DD-PBE0 on HSE06 geometries run on wurtzite GaN (P6_3mc, No. 186), Ca–Mn defect pair (Ca_Ga–Mn_Ga), charge -1, spin 2, about Cs symmetry, nucleus: Ga with 4 N at 1.94 to 1.95 Å, 3.12 Å from the atom with the most spin, mean of 2 alike (remark: the isotropic part lacks core polarization) finished: gallium-69 contact hyperfine constant = 9.62 MHz, anisotropic part (A∥ − a_iso)/2 of the ⁶⁹Ga hyperfine interaction = 0.70 MHz